With HSE06, we obtain for the neutral point defect V_O in triclinic ReK3C4N4O2 in P-1, no. 2 (28-atom simulation cell, with respect to the elemental phases) (remark: doubtful) an E_form of 3.5 eV. With r²SCAN, we obtain for the neutral point defect O_i in hexagonal Ag4PdSr in P-6m2, no. 187 (36-atom simulation cell, with respect to the elemental phases) an E_form of -2.3 eV. Calculations on a neutral Se-on-W antisite (site 1 of 3) in W3ReS4Se4 in Pmm2 (24-atom cell, from the pure elements) with r2SCAN+rVV10 yield an E_form of 5.3 eV. Calculations on the neutral point defect V_In (site 3 of 4) in monoclinic Al3In4P5Sb2 in Cm, no. 8 (42-atom simulation cell, with respect to the elemental phases) with r²SCAN yield an E_form of 2.6 eV. With MACE-MPA-0 (machine-learned potential), we obtain for the neutral point defect V_S (site 2 of 3) in monoclinic Cd6S5Se in C2, no. 5 (36-atom simulation cell, with respect to the elemental phases) an E_form of 2.5 eV. Calculations on a neutral Mo vacancy (site 2 of 4) in Mo4STe7 in P1 (24-atom cell, from the pure elements) with r2SCAN+rVV10 yield an E_form of 3.2 eV. With r²SCAN, we obtain for the neutral point defect V_Ge in monoclinic AgGeAsO5 in C2/c, no. 15 (32-atom simulation cell, with respect to the elemental phases) an E_form of 8.0 eV. Calculations on the neutral point defect Cu_i in trigonal MgSr2S3 in P-3m1, no. 164 (24-atom simulation cell, with respect to the elemental phases) with MACE-MPA-0 (machine-learned potential) yield an E_form of 2.2 eV.